{"formula": "rhombohedral Ba6 Bi1 Na2 O12 Sb1", "sg": "R3̄, #148", "xc": "DFT-PBE", "hole mass (harmonic mean over directions) [m_e]": 2.314}
{"formula": "monoclinic S1 Se2 Te1 W2", "sg": "Cm, #8", "xc": "GLLB-SC", "hole mass (harmonic mean over directions) [m_e]": 0.984}
{"formula": "BaCa3F4Cl4", "sg": "I4mm", "xc": "DFT (r2SCAN)", "remark": "doubtful", "hole mass (harmonic mean over directions) [m_e]": 1.745}
{"formula": "Ga2SeS", "sg": "P63mc", "case": "sheet, 3 layers", "xc": "r2SCAN+D3(BJ)", "hole mass (harmonic mean over directions) [m_e]": 5.698}
{"formula": "cubic Sr2NiWO6", "sg": "Fm-3m", "xc": "SCAN", "remark": "doubtful", "hole mass (harmonic mean over directions) [m_e]": 0.660}
{"formula": "monoclinic Mo2 S3 Se3 W1", "sg": "Cm, #8", "case": "two-dimensional crystal, 2 layers", "xc": "PBE+D3(BJ)", "hole mass (harmonic mean over directions) [m_e]": 1.141}
{"formula": "monoclinic Ge1 I2 La1 Y1", "sg": "P2/m, #10", "xc": "r2SCAN+rVV10", "hole mass (harmonic mean over directions) [m_e]": 0.667, "shear modulus (Hill average) [GPa]": 15.48, "Young's modulus (Hill average) [GPa]": 38.75, "highest zone-centre vibration of the computed cell [cm⁻¹]": 196.6, "Poisson's ratio (Hill average)": 0.252}
{"formula": "tetragonal Ge1 Hf1 O8 Si1 Sn1", "sg": "I4̄, #82", "xc": "DFT-PBE", "remark": "doubtful", "hole mass (harmonic mean over directions) [m_e]": 1.401}